Computed values

## AlSeCl7 (space group #1), under 6 GPa
rVV10 results
remark: without LO-TO splitting
ω_max(Γ): 547 1/cm